Computed values

formula, system, theory, remark, "Arrhenius activation energy Ea,des for desorption of the intact molecule, T = 250 °C [eV]", log10 of the first-order rate constant for molecular desorption in s⁻¹ at 150 °C, log10 of the first-order rate constant for molecular desorption in s⁻¹ at 250 °C, log10 of the first-order rate constant for molecular desorption in s⁻¹ at 350 °C
amorphous SiO2 with 4.1×10¹⁴ OH/cm², "W(CO)6 adsorbed on a full inhibitor layer of (dimethylamino)trimethylsilane (bound by SiMe3(NMe2) + H* → SiC3H9* + C2H7N; 2.8 per nm²), less one molecule per cell,, simulation cell cross-section 1.45 nm²", transition-state theory on optB88-vdW//r2SCAN+rVV10, not checked against measurements; one patch of a glass that a learned potential made; the slab has a lower form; with estimated vibrations, 0.69, 8.3, 9.9, 10.9